Simulation summary

With r²SCAN-D4/SMD//B3LYP-D4 with no outer waters, we obtain for the formation of [Ge(C<sub>6</sub>H<sub>6</sub>O<sub>7</sub>)(OH)<sub>2</sub>(H<sub>2</sub>O)] and H<sub>2</sub>O from [Ge(OH)<sub>4</sub>] and C<sub>6</sub>H<sub>8</sub>O<sub>7</sub> in aqueous solution (ligand, in any protonation state: citrate) (remark: not checked against measurements, and ωB97M-V/SMD's mean absolute error on binding constants is 8.1 log units) a log_10 K (25 °C) of -0.9.

Calculations on Sr3Al2Ge2 in Immm (r2SCAN structure, axes a < b < c) with PBEsol yield an average carrier speed at the Fermi level of 4.65 ×10⁵ m/s.

With rev-vdW-DF2 on r²SCAN+rVV10 geometries, we obtain for Mo adatom on a free-standing InSe monolayer containing a single top-layer Se vacancy (remark: not checked against measurements; the highest hop lies on one face, not in the crossing; leaving the opening costs more) a trans-sheet penetration energy barrier measured from the deepest adsorption or binding site of 3.21 eV.

Calculations on Zr2PbC in P63/mmc (r2SCAN structure) with PBEsol yield a (ρ₀λ)_a, constant mean free path of 11.0 ×10⁻¹⁶ Ω m², a product of bulk resistivity and electron mean free path for current along c, with constant mean free path of 33.6 ×10⁻¹⁶ Ω m² and a constant-mean-free-path ρλ (harmonic mean over the three principal axes) of 14.2 ×10⁻¹⁶ Ω m².

Calculations on NEt3 adsorbed on Mo(110), with half a layer of O in threefold hollows (2×1) (coverage 0.89 per nm², intact) with vdW-DF2 (remark: not checked against measurements) yield an adsorption energy, defined as E(adsorbate/surface) − E(surface) − E(free adsorbate) of -0.69 eV.

Calculations on AlN in the zinc blende structure with zinc occupying 18.8% of the cation sites and compensating vacancies at 6.25% of the nitrogen sites (stress-free, one quasi-random Al39Zn9N45 cell) with r²SCAN+rVV10 yield a cell volume divided by the number of cation sites of 21.72 Å³.

Calculations on electron-attachment-induced NO loss from gas-phase Fe(CO)(NO)<sub>2</sub> giving Fe(CO)(NO)⁻ with ωB97M-V//ωB97X-D3(BJ) (remark: not checked against measurements; spin-contaminated) yield a 0 K thermochemical limit for the reaction of 0.60 eV.

With transition-state theory on rev-vdW-DF2//r²SCAN+rVV10 (no better than guessing on published processes), we obtain for the initial uptake of tricarbonyl(trimethylenemethane)ruthenium with no inhibitor on bare Ir(111) versus amorphous SiO2 with 4.1 OH per nm² (precursor at 10 Pa) (remark: this method missed its lab check on sticking probabilities; first steps on ideal surfaces, not a film's selectivity; one patch of a glass that a learned potential made; the limits are for a further step that takes 1 s or no time; the reference surface relaxed to a lower form; the slab has a lower form; this approach missed its lab check on selectivity; uptake on Ir(111) may be too high) a lower bound on log10 of the ratio of uptake rates, Ir(111) to SiO<sub>2</sub>, at 250 °C of 7.9, a lower bound on log10 of the ratio of uptake rates, Ir(111) to SiO<sub>2</sub>, at 350 °C of 7.5, an upper limit of the common logarithm of the uptake rate on Ir(111) divided by that on SiO<sub>2</sub>, 250 °C of 10.3 and an upper limit of the common logarithm of the uptake rate on Ir(111) divided by that on SiO<sub>2</sub>, 350 °C of 11.6.

With transition-state theory on rev-vdW-DF2//r²SCAN+rVV10, we obtain for the reaction O-H* + Hf(NMe2)4 → O-Hf(NMe2)3* + HNMe2 (Hf(NMe2)4 = tetrakis(dimethylamido)hafnium) at a full inhibitor layer of ethanol (bound by EtOH + OH* → C2H5O* + H2O; 4.1 per nm²), less one molecule per cell, on amorphous TiO<sub>2</sub> with 4.1 OH/nm² (1.46 nm² cell, gas at 10 Pa) (remark: not checked against measurements; one patch of a glass that a learned potential made; with estimated vibrations) a base-10 logarithm of the per-site net rate in s⁻¹ at 150 °C, assuming no competing reactions of -5.6, a base-10 logarithm of the per-site net rate in s⁻¹ at 250 °C, assuming no competing reactions of -5.7 and a base-10 logarithm of the per-site net rate in s⁻¹ at 350 °C, assuming no competing reactions of -5.7.

With r²SCAN, we obtain for an O atom (bonded to 2 In, 1 Ga and 1 Zn; 2.62 Å from the defect) at interstitial H (charge -1; as H on metal; nearest metals In at 1.8 Å, Zn at 2.2 Å, Zn at 2.9 Å, Zn at 2.9 Å and Ga at 3.1 Å) in amorphous 1:3:2 indium-gallium-zinc oxide (remark: not checked against measurements; a learned potential made the glass; usually not the lowest form at this charge; includes a lasting rearrangement of the glass; without the cell's charged background, about 0.2 eV higher per unit of positive charge; with the core hole its sign may differ) an initial-state O 1s core-level binding energy shift relative to the O average in the defect-free film of 0.14 eV and an initial-state ΔBE(O 1s) vs. the same atom without the defect of -0.34 eV.

Calculations on a nitrogen antisite on the aluminum site in w-AlN (net spin 0 μB at charge 0 and 1 μB at charge -1, in a metastable form at charge -1) with DD-r²SCAN (remark: a lower electronic state was found; such barriers missed their lab check, and real ones can be far lower) yield a classical electron capture barrier at charge 0 from the configuration coordinate diagram of 0.30 eV and a non-radiative electron-capture barrier by Marcus theory, starting from charge state 0 of 0.22 eV.

Calculations on the reaction Hf-O + H2O → Hf-OH + H-O of one molecule with one Hf-O bond in amorphous HfSiO4 (at one 2.24 Å bond picked as typical, with the attacked Hf bonded to 6 O, and the leaving O to 1 Si and 2 Hf at angles of 104° and 127° to the bond) with transition-state theory on r²SCAN+rVV10 (remark: not checked against measurements; a learned potential made the glass; other bonds change too; may be several orders of magnitude too high; the search is unsure in glasses with a metal; the attacked bond doesn't fully break; no tunnelling or back reaction) yield a base-10 logarithm of the per-bond reaction rate in s⁻¹ under equilibrium with the gas phase (p = 1 bar, T = 25 °C) of -5.5.